Calculated properties

[DFT (r2SCAN)] C_O near the a-Al2O3/a-InGa3Zn2O8 interface, 5.9 Å into the a-InGa3Zn2O8 from interface 1 (remark: one site in one model; one charge is only metastable; includes a wider rearrangement of the stack; an unsure charge correction; the same calculation in HSE06 missed its lab check): (+6/+4) charge transition level above the VBM of amorphous InGa3Zn2O8 = 2.75 eV